[scalar-relativistic ωB97M-V] isolated Br⁰–Zr⁰ atom pair, lowest electronic state found, relative to the separate atoms (remark: not checked against measurements): two-body interaction energy at 2.2 Å separation = -3.512 eV
[rev-vdW-DF2] 4 ML MoSe₂ with layer sequence (AbA)(BcB)(AbA)(BaB), sites lettered from the bottom, anions in capitals (remark: not checked against measurements): vertical distance between the adjacent surface atomic planes of layers 1 and 2, counted from the bottom = 3.153 Å, vertical distance between the adjacent surface atomic planes of layers 2 and 3, counted from the bottom = 3.155 Å, vertical distance between the adjacent surface atomic planes of layers 3 and 4, counted from the bottom = 3.162 Å